DFT results

Calculations on a free-standing (101) film of 8 cation layers cut from polar orthorhombic (Pca21) HfO2 (polar axis c, with 1 HF taken up on each face per 36 Å² cell) with LDA on r2SCAN+rVV10 geometries (remark: not checked against measurements; includes the effect of the field from its faces' net charge; the bare film is only metastable; it may have no barrier to the lower form; only metastable) yield an integral adsorption energy per HF, starting from the uncovered film (negative for exothermic uptake) of -3.089 eV.